First-principles data

formula; symmetry; theory; result
ZnCuMg; Imma, orthorhombic; r2SCAN; "PDOS(E_F) of copper 3d orbitals per eV per atom of Cu 0.057; PDOS(E_F) of zinc 3d orbitals per eV per atom of Zn 0.005"
BiPd12Y3; P4/mmm, tetragonal; r2SCAN; "PDOS(E_F) of yttrium 4d orbitals per eV per atom of Y 0.30; PDOS(E_F) of palladium 4d orbitals per eV per atom of Pd 0.12; PDOS(E_F) of bismuth 6s orbitals per eV per atom of Bi 0.028; PDOS(E_F) of bismuth 6p orbitals per eV per atom of Bi 0.54"